Computed values

According to DFT-r2SCAN, orthorhombic ScFeP in Pnma has a calculated electronic band gap of 0.00 eV.
At the DFT-r2SCAN level, trigonal Cs2PbF6 in P-3m1 shows a cell volume per atom of 19.9 Å³/atom.
At the r2SCAN+rVV10 level, trigonal ZrSn2S6 in P-31m shows an E_form of -0.87 eV/atom.
According to r2SCAN+rVV10, HgHf2TiS6 in R-3 has an E_form of -1.44 eV/atom.
At the r2SCAN+rVV10 level, CdGa2S4 in I-42m shows a net magnetic moment μ of 0.00 μB per atom.
At the r2SCAN+rVV10 level, antifluorite potassium hexachloroplatinate in Fm-3m shows a calculated electronic band gap of 1.95 eV.
According to band-to-band tunnelling in the simulated diode, from HSE06-matched PBE bands, an Al3InP4 region 1.1 µm thick with a doping level of 1 × 10¹⁵ cm⁻³ (remark: an upper limit) has a log10(J_tunnel) at V_BR of -20 A/cm².
According to r2SCAN+rVV10, the (11-20) surface of CsRbPtGe in P3m1 has a workfunction of 2.19 eV.